Simulation summary

bare Ru(0001) surface, surface Ru atom (bonded to H and 9 Ru; level with the adsorbate-free surface's top heavy atom) beside the adsorbed product of the step SiMe3(NMe2) → SiMe3* + NMe2*, adsorbed at a surface density of 0.99 × 10¹⁴ per cm² / r2SCAN+rVV10 (remark: the product may have lower forms) / Ru–H bond length 2.06 angstrom / shortest Ru–Ru bond 2.54 angstrom / Ru-Ru bond length (max) 2.72 angstrom
pristine RuAl(110), surface Ru atom (bonded to H, 6 Al and 4 Ru; level with the adsorbate-free surface's top heavy atom) beside reacted HCl (split into Cl (on Al and Ru) and H (on Ru)), adsorbed at a surface density of 1.00 × 10¹⁴ per cm² / r2SCAN+rVV10 (remark: other products may be lower) / Ru–H bond length 1.83 angstrom / minimum bond distance r_min(Ru–Al) 2.56 angstrom / largest bonded Ru–Al distance 2.61 angstrom / shortest Ru–Ru bond 2.98 angstrom / Ru-Ru bond length (max) 3.01 angstrom